* β-Si<sub>3</sub>N<sub>4</sub>(0001) (NH<sub>2</sub>: 6.0 nm⁻², NH: 6.0 nm⁻²), etch step (*N)2(*NH)GeF + H2O(g) → (*N)2GeF(OH)···*NH2 (H2O adding across the Ge-N back bond (to *NH); Ge in place of the reacting Si atom), lateral cell size: 1.50 nm²: transition-state theory on HSE06-D3(BJ)//r²SCAN+rVV10 with a CCSD(T) cluster correction (remark: r2SCAN+rVV10 missed its lab check on barriers) log₁₀[r(1 Torr, 25 °C)/s⁻¹] for reaction from the gas phase (r per free site) -18.1, log₁₀[r(1 Torr, 250 °C)/s⁻¹] for reaction from the gas phase (r per free site) -9.6, log₁₀[r(1 Torr, 600 °C)/s⁻¹] for reaction from the gas phase (r per free site) -5.0, log10 k (k in s⁻¹, reaction from the adsorbed state, 25 °C) -14.8, log10 k (k in s⁻¹, reaction from the adsorbed state, 250 °C) -3.7, log10 k (k in s⁻¹, reaction from the adsorbed state, 600 °C) 2.1
* gaseous BF3(NCMe), name: (acetonitrile)trifluoroboron: ωB97X-D3(BJ) Hirshfeld partial charge on boron 0.29 e, Hirshfeld charge per F atom -0.20 e, Hirshfeld charge on the acetonitrile ligand 0.31 e
* reduced-density amorphous InGaZnO<sub>4</sub> (ρ = 5.53 g cm⁻³), O atom (bonded to 2 In and 2 Ga at 1.88 to 2.24 Å), no defects, quench #8: r²SCAN (remark: such values missed their lab check; a learned potential made the glass) oxygen-17 quadrupolar coupling C_Q 2.56 MHz, EFG asymmetry parameter η 0.86
* coherently strained Ru on Ag(110), 3 ML film: r²SCAN+rVV10 (remark: two layers have merged into one denser, buckled layer) surface work function 4.79 eV, d<sub>min</sub> between first-ML atoms and substrate Ag 2.79 Å, QTAIM (Bader) charge per atom of the first layer 0.05 e, layer-resolved Hirshfeld spin moment per atom of the top layer, absolute value 0.24 μB, top-layer d-band centroid relative to the Fermi energy -1.50 eV
* amorphous In-Ga-Zn-O (In:Ga:Zn = 1:3:6), O atom (bonded to 1 In, 1 Ga and 2 Zn; 3.58 Å from the defect) at interstitial H (charge -1; as a hydroxyl; nearest metals Zn at 2.3 Å, Zn at 2.4 Å, Ga at 2.4 Å, Zn at 2.7 Å and Zn at 2.9 Å): HSE06 on r²SCAN geometries (remark: such values missed their lab check; a learned potential made the glass; metals trap two of the electrons, and in HSE06 such forms are almost never as stable as charge +1) oxygen-17 quadrupolar coupling C_Q -1.13 MHz
* cyclo[BBB](ads) on Rh(211): optB88-vdW//rev-vdW-DF2 (remark: the same calculation in rev-vdW-DF2 missed its lab check) formation energy with BH<sub>3</sub>(g) and H<sub>2</sub>(g) as reference states -3.56 eV
* gaseous FeF(CO)4, name: tetracarbonylfluoroiron: PBE0-D3(BJ)//ωB97X-D3(BJ) (remark: not checked against measurements) vertical ionization potential 8.47 eV, vertical EA 1.41 eV
* zinc-blende AlP in F-43m, interstitial Ta, with the pure elements as reservoirs: r²SCAN with HSE06 band edges (remark: a lower state may be missing; not checked against measurements) ΔH<sub>f</sub> (E<sub>F</sub> = E<sub>VBM</sub> + E<sub>g</sub>/2) 3.20 eV, ground-state defect charge for E<sub>F</sub> − E<sub>V</sub> = E<sub>g</sub>/2 2 e
* hydroxylated monoclinic HfO<sub>2</sub>(-111) surface with terminal and bridging OH densities of 2.3 and 2.3 nm⁻², respectively, reaction O-H* + Hf(OiPr)4 → O-Hf(OiPr)3* + iPrOH (first ligand exchange), 1.31 nm² simulation cell: transition-state theory on rev-vdW-DF2//r²SCAN+rVV10 (remark: r2SCAN+rVV10 missed its lab check on barriers; the products lie above the transition state) log10 of the surface reaction rate constant in s⁻¹, starting from the adsorbed state, at 100 °C 6.1, log10 of the surface reaction rate constant in s⁻¹, starting from the adsorbed state, at 200 °C 7.5, log10 of the surface reaction rate constant in s⁻¹, starting from the adsorbed state, at 300 °C 8.5, log10 of the surface reaction rate constant in s⁻¹, starting from the adsorbed state, at 400 °C 9.1
* amorphous In-Ga-Zn-O (In:Ga:Zn = 4:1:1), O atom (bonded to 4 In at 2.13 to 2.28 Å) (the lower in coupling of 2 such), no defects, quench #2: HSE06 on r²SCAN geometries (remark: such values missed their lab check; a learned potential made the glass) oxygen-17 quadrupolar coupling C_Q -1.89 MHz
* orthorhombic LaNi<sub>2</sub>In in Pmma, DFT-r2SCAN optimised structure, b<sub>0</sub> < a<sub>0</sub> < c<sub>0</sub>: LAK mean Fermi velocity v<sub>F</sub> 4.60 ×10⁵ m/s
* the gas-phase addition WO2Cl2 + HI → WO(OH)Cl2I: ωB97M-V//ωB97X-D3(BJ) (remark: not checked against measurements) enthalpy change of the reaction at 298 K -26.8 kJ/mol, Gibbs free energy of reaction at 100 °C and 1 bar 23.7 kJ/mol, Gibbs free energy of reaction at 200 °C and 1 bar 37.6 kJ/mol, Gibbs free energy of reaction at 300 °C and 1 bar 51.3 kJ/mol, Gibbs free energy of reaction at 400 °C and 1 bar 64.9 kJ/mol